Q: What does HSE06 give for F on O's site next to Hf on Al's site in alpha-Al2O3 in R-3c (charge +1, spin 1/2, about C1 symmetry, nucleus: Al with 5 O at 1.77 to 2.03 Å, 2.8 Å from the atom with the most spin) (remark: the isotropic part lacks core polarization)?
A: The aluminum-27 A-tensor principal value closest to zero is 137 MHz, the ²⁷Al principal hyperfine constant Aii (middle in magnitude) is 137 MHz and the aluminum-27 A-tensor principal value with the largest magnitude is 179 MHz.

Task: estimate the HSE06 result for a substitutional Mg impurity at the Al site paired with a substitutional S impurity at the N site (Mg_Al–S_N) in w-AlN (charge +1, spin 1/2, about Cs symmetry, nucleus: Al with 4 N at 1.87 to 1.90 Å, 1.9 Å from the atom with the most spin, mean of 2 alike) (remark: the isotropic part lacks core polarization).
Answer: aluminum-27 A-tensor principal value closest to zero -24.8 MHz, ²⁷Al principal hyperfine constant Aii (middle in magnitude) -26.6 MHz and aluminum-27 A-tensor principal value with the largest magnitude -27.5 MHz